DFT results

Within PBEsol, C at the coincidence interface of Ir(111) with O-terminated α-quartz SiO2(0001) (one solute atom per 0.83 nm², matched at 13:4 surface cells, rotated by 13.9°, SiO2 strained by -0.4% and -0.4%) (remark: not checked against measurements; an idealized interface, with no sites tried inside the SiO2; the partner has distorted; a lower, rearranged form isn't counted) is found to have a segregation energy from interstitial solution in bulk iridium to the energetically most favourable site (negative if bound) of -2.07 eV. H segregated at the Σ5 (210)[001] symmetric tilt grain boundary in fcc Ir (minimum-energy interstitial configuration, one solute per 0.83 nm²) was studied in r²SCAN (remark: this method missed its lab check), where its E_seg vs. interstitial solute in bulk Ir (E_seg < 0: segregation favored) equals -0.90 eV. C at the coincidence interface of Ir(111) with N-terminated TiN(111) (one solute atom per 1.02 nm², matched at 16:13 surface cells, rotated by 13.9°, TiN strained by 0.8% and 0.8%) was studied in r²SCAN (remark: not checked against measurements; an idealized interface, with no sites tried inside the TiN), where its segregation energy from interstitial solution in bulk iridium to the energetically most favourable site (negative if bound) equals -1.54 eV. Within RPBE, C at the Ir(111)/N-terminated wurtzite AlN(000-1) coincidence interface (Γ = 1/0.77 atoms/nm², 4:3 interface supercell, twisted by 30°, AlN lattice strained 1% and 1%) (remark: not checked against measurements; an idealized interface, with no sites tried inside the AlN) is found to have a segregation energy from interstitial solution in bulk iridium to the energetically most favourable site (negative if bound) of -1.45 eV.